DFT results

HSE06 hybrid DFT predicts that a (001)-oriented In₂AlP₃ surface (I-4m2) (terminated by a half-occupied layer of In, with P and In beneath, from the bulk band edges) has an E_vac − E_CBM of 2.61 eV. HSE06 hybrid DFT gives a (10-1)-oriented lanthanum oxyorthosilicate surface (C2/c) (terminated by a half-occupied layer of O, with O beneath, from the bulk band edges) an E_vac − E_CBM of 0.56 eV. HSE06 hybrid DFT predicts that a (001)-oriented MgCd₃Te₄ surface (Amm2) (terminated by a half-occupied layer of MgCd, with 2 Te beneath, from the bulk band edges) has an E_vac − E_CBM of 4.24 eV. HSE06 hybrid DFT gives a (11-2)-oriented Ag₂CdSnSeS₃ surface (Cm) (Ag-terminated, with S beneath, from the bulk band edges) an E_vac − E_CBM of 5.03 eV. HSE06 hybrid DFT predicts that the (10-1) surface of BaSrCa2Te4 (P2/m) (ending in Te over SrCa, from the bulk band edges) has an E_vac − E_CBM of 2.73 eV. r2SCAN+rVV10 predicts that a (100)-oriented Y₄N₂Te₃ surface (P2₁/c) (Te-terminated, with Te and Y beneath, from the bulk band edges) has an E_vac − E_CBM of 3.27 eV. HSE06 hybrid DFT predicts that a (010)-oriented β-silver metavanadate surface (Cm) (AgVO₃-terminated, with AgVO₃ beneath, from the bulk band edges) has an E_vac − E_CBM of 4.56 eV. r2SCAN meta-GGA gives the (100) surface of Bi2WO6 (Aea2) (ending in half a plane of O over O, Bi, W, Bi, O and 4 O, from the bulk band edges) an E_vac − E_CBM of 4.47 eV. r2SCAN meta-GGA gives a (110)-oriented ScRhZn₄ surface (F-43m) (terminated by a half-occupied layer of Zn, with ScRhZn₂ beneath, from the bulk band edges) an E_vac − E_CBM of 3.43 eV. In the lab, CdS (wurtzite, P63mc) shows an electron affinity of 4.73 eV. HSE06 hybrid DFT predicts that a (10-10)-oriented cadmium sulphide surface (P6₃mc) (terminated by a half-occupied layer of CdS, with CdS beneath, from the bulk band edges) has an E_vac − E_CBM of 4.57 eV. r2SCAN meta-GGA gives a (010)-oriented Al₇BN₈ surface (Cm) (Al₃BN₄-terminated, with N beneath, from the bulk band edges) an E_vac − E_CBM of 1.90 eV. HSE06 hybrid DFT gives the (11-20) surface of PKU-5 (Al4B6O15) (ending in O over Al, from the bulk band edges) an E_vac − E_CBM of 1.33 eV. HSE06 hybrid DFT predicts that a (132)-oriented Ga₂AlN₃ surface (Imm2) (Ga₂AlN₃-terminated, with Ga₂AlN₃ beneath, from the bulk band edges) has an E_vac − E_CBM of 2.86 eV. HSE06 hybrid DFT gives a (110)-oriented BiRhS surface (P2₁3) (S-terminated, with Rh beneath, from the bulk band edges) an E_vac − E_CBM of 4.20 eV. HSE06 hybrid DFT predicts that a (100)-oriented PbFCl-type lanthanum fluorosulfide surface (terminated by a half-occupied layer of LaSF, with LaSF beneath, from the bulk band edges) has an E_vac − E_CBM of 3.66 eV. r2SCAN+rVV10 gives a (101)-oriented CH₃NH₃AsO₂·H₂O surface (P2₁) (terminated by 2 H, with O beneath, from the bulk band edges) an E_vac − E_CBM of 0.68 eV.